compound	case	method	remark	result
interstitial hydrogen in low-density amorphous InGaZnO4 (5.24 g/cm³)	structure 7, 168 atoms per cell	DD-PBE0	a learned potential made the glass; the activation energy is too high, to judge by measurements	long-range migration barrier from the lowest-energy site, charge state +1 1.51 eV
hydrogen interstitial defect in amorphous In-Ga-Zn oxide of metal composition In:Ga:Zn = 4:1:1	structure 3, 174 atoms per cell	DD-PBE0	a learned potential made the glass; the activation energy is too high, to judge by measurements	long-range migration barrier from the lowest-energy site, charge state +1 1.35 eV
vacant O site in amorphous In–Ga–Zn oxide (In:Ga:Zn = 1:4:1)	structure 1, 174 atoms per cell	HISS	a learned potential made the glass; not checked against measurements; corrected for the glass's own relaxation; a lower path may be missing	long-range migration barrier from the lowest-energy site, charge state +2 2.42 eV
hydrogen interstitial defect in amorphous In-Ga-Zn oxide of metal composition In:Ga:Zn = 2:1:2	mean over samples	DD-PBE0	a learned potential made the glass; the activation energy is too high, to judge by measurements	long-range migration barrier from the lowest-energy site, charge state +1 1.37 eV